Simulation summary

| formula | space group | case | functional | remark | result |
|---|---|---|---|---|---|
| amorphous In-Zn oxide (In:Zn = 1:2) | - | In atom (bonded to 6 O; 3.88 Å from the defect) at an O vacancy holding one H (charge -1; as H on metal; the missing O was bonded to 3 In and 2 Zn; nearest metals In at 1.8 Å, Zn at 2.1 Å, In at 2.3 Å, In at 2.8 Å and Zn at 2.9 Å) | HSE06 on r2SCAN geometries | such values missed their lab check, which had only other elements; a learned potential made the glass; it may ionize in a larger cell; metals trap two of the electrons, and in HSE06 such forms are almost never as stable as charge +1 | quadrupole coupling C_Q of ¹¹⁵In -184 MHz |
| SiO2 on the polar faces of 4H-SiC (model 4) | - | O atom (bonded to 2 Si at 1.64 to 1.66 Å with an angle of 129°; 4.9 Å from the defect's centre; 1.0 Å into the amorphous SiO2 from the interface at the Si face (0001) of 4H-SiC) at a regular C-C bond with added 2 H (charge 0; 0.6 Å into the 4H-SiC from the interface at the Si face (0001) of 4H-SiC) in a stack | HSE06 | one small model of the interface; the named bond stays whole, and another breaks | intrinsic-atomic-orbital (IAO) charge of O (ground state) -0.90 e |
| sulfur vacancy with added NH near the interface of amorphous HfO2 on monolayer MoS2 | - | 1.5 Å into the monolayer MoS2 from interface 1 | HISS | one site in one model; the passivant doesn't stay bonded at the defect; includes a wider rearrangement of the stack; the same calculation in HSE06 missed its lab check | transition level above valence band of monolayer MoS2 (+2/+1) 0.08 eV; transition level above valence band of monolayer MoS2 (+1/0) 0.61 eV |
| α-cristobalite SiO2(101) surface with 4.9 single silanol groups per nm² | - | band of the O-H stretch of hydrogen-bonded OH bonded to Si (the higher in wavenumber of 2 such; one mode per cell) at the reacting site after the step Mg-O-H* + Hf(NMe2)4 → Mg-O-Hf(NMe2)3* + HNMe2 (earlier: MgCp2 binds at O-H and loses Cp as CpH, then H2O replaces the grafted group's Cp with OH, releasing CpH), 1.6 nm² cell | r2SCAN+rVV10 | such values missed their lab check in r2SCAN+rVV10; the product may have lower forms | harmonic wavenumber 3619 cm-1; harmonic wavenumber with D in place of H 2637 cm-1 |
| trigonal ditantalum nitride (Ta2N) | P-31m | vacancy-mediated zirconium diffusion, on Ta's site, paired with a vacancy of Ta | PBEsol on r2SCAN geometries | not checked against measurements | solute-vacancy binding energy (positive if they attract) 0.04 eV |
| bare monoclinic-phase HfO2 (-111) substrate | - | Cl atom (in Cl5W; bonded to W; Cl-W 2.34 Å) of reacted WCl6 (split into Cl5W (on Hf and O) and Cl (on Hf)), coverage 0.76 per nm² | r2SCAN on r2SCAN+rVV10 geometries | other products may be lower | Bader charge of Cl (ground state) -0.50 e |
| the reaction SiH3N(CH3)2* → SiH2N(CH3)2* + H* on Co/Si-terminated CoSi(100) precovered with 3.4 CH2CHCH2 per nm² | - | 1.17 nm² cell | RPBE//rev-vdW-DF2 | an adsorbed state may be short-lived; it may split as it lands; the barrier may be too high, as the path starts above the reactants' lowest state; the layer rearranges into a higher form than its reference, and a lower one may exist; the reactant is unbound in this method, so this means little | activation barrier from the adsorbed reactant 0.52 eV |
| amorphous Ga2O3 | - | O atom (of a hydroxyl; neighbours Ga at 1.98 Å (which has 5 O), Ga at 2.01 Å (5 O); H at 0.970 Å; 0.97 Å from the defect) at interstitial H (charge -1; as a hydroxyl; nearest metals Ga at 2.4 Å, Ga at 2.5 Å, Ga at 2.8 Å, Ga at 3.0 Å and Ga at 3.0 Å) | LAK on r2SCAN geometries | such values missed their lab check; a learned potential made the glass; metals trap two of the electrons; includes a lasting rearrangement of the glass; the sign means little, as η is near 1 | quadrupole coupling C_Q of ¹⁷O 6.74 MHz; field-gradient asymmetry η 0.98 |
| amorphous 1:4:1 indium-gallium-zinc oxide | - | Zn atom (bonded to 4 O at 1.90 to 2.00 Å), defect-free, quenched sample 5 | HSE06 on r2SCAN geometries | such values missed their lab check; a learned potential made the glass | quadrupole coupling C_Q of ⁶⁷Zn -13.8 MHz |
| fully passivated Si(100)-2×1 with one OH on each dimer atom along one side of the row and one H on each along the other | - | band of the torsion of OH bonded to Si (one mode per cell) at the reacting site before the step O-H* + O-MoO2Cl* → (O)2MoO2* + HCl (earlier: MoO2Cl2 binds at O-H and loses Cl as HCl), 1.2 nm² cell | PBEsol | another conformer than in r2SCAN+rVV10 | harmonic wavenumber 648 cm-1 |
| orthorhombic iridium monosilicide (IrSi) | Pnma | S trapped at a vacancy of Ir | PBEsol on rescaled r2SCAN geometries | not checked against measurements | log10 of the vacancies per host atom needed to trap half of the S (100 °C) -34.0; log10 of the vacancies per host atom needed to trap half of the S (400 °C) -19.2; log10 of the vacancies per host atom needed to trap half of the S (800 °C) -12.3 |
| bare Mo(100) following fluorine adsorption, 2.5 × 10¹⁴ cm⁻² F added | - | 0.79 nm² cell | r2SCAN+rVV10 | r2SCAN+rVV10's magnetism here may be an artefact; this method missed its lab check on level shifts | change in work function from the unmodified surface 0.42 eV |
| dissociative (e,2e) reaction of gas-phase AsCl2(NiPr2) leading to neutral AsCl(NiPr2) and the Cl⁺ ion | - | - | PBE0-D3(BJ)//ωB97X-D3(BJ) | not checked against measurements | thermochemical threshold energy at 0 K 16.29 eV |
| SiO2 on polar GaN surfaces | - | N dangling bond (backed by three Ga) (charge 0; spin moment 1 μB; 1.1 Å into the GaN from the interface at the N face (000-1) of GaN; nearest its centre are N at 0.0 Å, Ga at 1.9 Å and Ga at 1.9 Å) in a stack | PBEsol on HSE06 geometries | atoms' shifts narrowly missed their lab check; one small model of the interface | initial-state O 1s binding-energy shift caused by the defect (one atom 3.0 Å from the defect's centre) -0.01 eV; initial-state N 1s binding-energy shift caused by the defect (one atom 3.1 Å from the defect's centre) -0.02 eV; initial-state N 1s binding-energy shift caused by the defect (mean over 5 atoms 3.2 Å from the defect's centre) -0.02 eV; initial-state O 1s binding-energy shift caused by the defect (one atom 3.2 Å from the defect's centre) -0.09 eV |
| amorphous 2:3:1 indium-gallium-zinc oxide | - | O atom (bonded to 2 In and 1 Ga; 2.60 Å from the defect) at an O vacancy holding two H (charge +2; as one H on metal and a hydroxyl; the missing O was bonded to 2 In and 2 Ga; nearest metals Ga at 1.9 Å, Ga at 2.4 Å, In at 2.5 Å, In at 3.0 Å and In at 3.4 Å) | LAK on r2SCAN geometries | such values missed their lab check; a learned potential made the glass | quadrupole coupling C_Q of ¹⁷O 5.80 MHz |
| α-alumina | - | hafnium–carbon defect pair (Hf_Al–C_O), charge 0, spin 1/2, about C1 symmetry, nucleus: O with 4 Al at 1.85 to 2.01 Å, 2.67 Å from the atom with the most spin | PBEsol on HSE06 geometries | - | isotropic ¹⁷O hyperfine coupling a -11.7 MHz; axial ¹⁷O hyperfine coupling b (A∥ = a + 2b) -6.27 MHz; quadrupole coupling eQVzz/h of ¹⁷O 2.52 MHz; net spin on the atom (in its Voronoi cell) 0.039 electrons |